cubic ordered Ga0.75Al0.25Sb [P-43m], gap: own, wavelength: 589, thickness: 500 | r²SCAN+rVV10 | computed optical absorption edge minus bandgap 0.16 eV | computed EP at the smallest direct gap 14.54 eV | n(589 nm) 4.57 | birefringence at 589 nm 0.000
orthorhombic TiGa2O5 [Cmcm] | an independent-particle absorption spectrum (r²SCAN+rVV10, shifted to HSE06's gap) | computed optical absorption edge minus bandgap 0.40 eV | birefringence at 589 nm 0.054 | n(589 nm) 2.05
trigonal Nb4Ba5O15 [P-3m1], gap: own, wavelength: 589, thickness: 500 | r2SCAN | computed optical absorption edge minus bandgap 0.39 eV | computed EP at the smallest direct gap 0.02 eV | n(589 nm) 2.20 | birefringence at 589 nm 0.109
rhombohedral magnesium cyanamide [R-3m] | an independent-particle absorption spectrum (r²SCAN, shifted to HSE06's gap) | computed optical absorption edge minus bandgap 1.18 eV | birefringence at 589 nm 0.754 | n(589 nm) 1.91
orthorhombic In5Se5Br [Pmn21] | an independent-particle absorption spectrum (r²SCAN, shifted to r²SCAN+rVV10's gap) | computed optical absorption edge minus bandgap 0.15 eV
tetragonal spinel manganese(II,III) oxide, gap: HSE06, wavelength: 193, thickness: 500 | an independent-particle absorption spectrum (r²SCAN+U, shifted to HSE06's gap) | computed optical absorption edge minus bandgap 0.04 eV | n(193 nm) 2.07 | birefringence at 193 nm 0.237 [experiment: refractive index 2.46, size of the birefringence 0.31 (hausmannite, at 589 nm)]
monoclinic AlGa2InO6 [C2/c] | an independent-particle absorption spectrum (r²SCAN, shifted to HSE06's gap) | computed optical absorption edge minus bandgap 0.15 eV | birefringence at 589 nm 0.044 | n(589 nm) 1.87
alpha-alumina [R-3c] | an independent-particle absorption spectrum (r²SCAN, shifted to HSE06's gap) | computed optical absorption edge minus bandgap 0.03 eV
orthorhombic TiMnLiO4 [Imma], gap: HSE06, wavelength: 589, thickness: 50 | an independent-particle absorption spectrum (r²SCAN+U, shifted to HSE06's gap) | computed optical absorption edge minus bandgap 0.11 eV | n(589 nm) 2.22 | birefringence at 589 nm 0.255
orthorhombic Zn3K2Se4 [Ibam] | an independent-particle absorption spectrum (r²SCAN, shifted to HSE06's gap) | computed optical absorption edge minus bandgap 0.11 eV
tetragonal InKTe2 [I-42d] | an independent-particle absorption spectrum (r²SCAN+rVV10, shifted to HSE06's gap) | computed optical absorption edge minus bandgap 0.19 eV
orthorhombic Mn3Co2O8 [Pmn21], gap: HSE06, wavelength: 589, thickness: 500 | an independent-particle absorption spectrum (r²SCAN+U, shifted to HSE06's gap) | computed optical absorption edge minus bandgap 0.08 eV | n(589 nm) 2.78 | birefringence at 589 nm 0.260